formula & space group & case & theory & formation energy [eV per atom] \\
\hline
trigonal YInO$_2$ & P3m1 & spin-unpolarized & r²SCAN & -2.54 \\